crystal  symmetry  theory  remark  result
La3ScO6  Cm, no. 8  PBE  doubtful  hole mass (harmonic mean over directions) 2.041 m_e
BiInSTe2  R3m  PBE+D3(BJ)  -  density of states within about 0.2 eV of the Fermi level 0.239 states/eV per atom